Crystal; Symmetry; System; expt.; Method; Result
zinc-blende GaSb; F-43m; -; a = 6.096 Å (zincblende, 298 K); GGA-PBEsol; lattice constant a 6.113 Å
PtTiZr2Si4; Pm; Nb on the Zr site (15-fold site), with 25% niobium; -; GGA-PBE; "lattice constant a 5.260 Å; lattice constant b 3.821 Å; lattice constant c 6.486 Å; mean distance from the doped site to its 15 nearest neighbours 3.033 Å; change in volume per atom -1.223 %"
Hf5Ga3; P63/mcm; Ge substituting for Ga, 16.7% Ge; -; GGA-PBEsol; "lattice constant a 7.942 Å; lattice constant c 5.594 Å; mean distance from the doped site to its 11 nearest neighbours 2.932 Å; change in volume per atom -0.585 %"
zinc-blende BiIn; -; Cd on the In site, substitution level 1/16; -; GGA-PBEsol; "lattice constant a 6.688 Å; mean distance from the doped site to its 4 nearest neighbours 2.848 Å; change in volume per atom -0.595 %"
NbTa6C7; R-3m; Si on the C site (site 4 of 4), with 4.76% silicon; -; r²SCAN; "lattice constant a 3.185 Å; lattice constant c 54.63 Å; mean distance from the doped site to its 6 nearest neighbours 2.442 Å; change in volume per atom 2.415 %"
NiCoHfSi2; C2/m; -; -; r²SCAN; "lattice constant a 10.33 Å; lattice constant b 3.700 Å; lattice constant c 7.399 Å"
MgCdZnTe3; P3m1; Ga substituting for Zn, 1 in 4; -; r²SCAN; "lattice constant a 4.545 Å; lattice constant c 11.07 Å; mean distance from the doped site to its 4 nearest neighbours 2.821 Å; change in volume per atom 1.591 %"
AlCdTi4C2; P-6m2; -; -; GGA-PBEsol; "lattice constant a 3.050 Å; lattice constant c 14.00 Å"
TiSnBa2O6; Fm-3m; -; -; GGA-PBE; lattice constant a 8.192 Å
Zr2CSe; R-3m; -; -; GGA-PBEsol; "lattice constant a 3.453 Å; lattice constant c 18.78 Å"
CsNaH2O2; Pm; -; -; GGA-PBEsol; "lattice constant a 4.601 Å; lattice constant b 4.115 Å; lattice constant c 5.995 Å; density 2.925 g/cm³; mean distance to the nearest neighbour 1.503 Å; mean distance from Na to its 3 nearest neighbours 2.233 Å"
Hf2ZrC3; P-3m1; -; -; GGA-PBE; "lattice constant a 3.301 Å; lattice constant c 8.087 Å"